Calculations on the Si(Al)–Hf(Al) center in α-Al2O3 (+1 charge state, S = 1/2, symmetry close to C3) with r²SCAN on HSE06 geometries (remark: this charge is never the stable one) yield a N↑ − N↓ summed over all Al atoms of 0.02 electrons, a N↑ − N↓ summed over all Hf atoms of 0.12 electrons, a N↑ − N↓ summed over all O atoms of 0.44 electrons and a N↑ − N↓ summed over all Si atoms of 0.42 electrons.